Simulation summary

With linear response in r2SCAN, we obtain for ScZr6N8 (space group Fm-3m) a λ of 0.47.
Calculations on LaSTe2 (space group Cmcm) with PBEsol yield a heat of formation of -1.32 eV/atom.
With Meep, on r2SCAN, we obtain for B2Ir3Th (space group P6/mmm) a contrast for dense lines and spaces on the mask of 97.8 % and a two-pitch best-focus delta of the mask of 5.7 nm.
Calculations on the (201) surface plane of Cu4Si (space group P213) with r²SCAN yield a work function of 4.62 eV.